DFT results

formula, case, theory, remark, C_Q(⁶⁷Zn) [MHz], EFG asymmetry parameter η
a-InGaZnO₄ at a low density of 5.53 g/cm³, "Zn atom (bonded to 4 O; 3.42 Å from the defect) at an O vacancy holding one H (charge -1; as H on metal; the missing O was bonded to 1 Ga and 2 Zn; nearest metals Ga at 1.6 Å, Zn at 2.4 Å, Zn at 2.8 Å, Zn at 3.3 Å and Ga at 3.3 Å)", r²SCAN, "such values missed their lab check; a learned potential made the glass; metals trap two of the electrons, and in HSE06 such forms are almost never as stable as charge +1", 29.1, 0.12